{"formula": "AlN", "case": "ruthenium dopant on an aluminum site (Ru_Al), charge +2, spin 1/2, about Cs symmetry, nucleus: Al with 4 N at 1.87 to 1.96 Å, 3.2 Å from the atom with the most spin", "xc": "PBEsol on HSE06 geometries", "remark": "the isotropic part lacks core polarization", "²⁷Al isotropic hyperfine coupling constant [MHz]": 6.01, "²⁷Al anisotropic hyperfine constant b (A∥ = a + 2b) [MHz]": 2.75}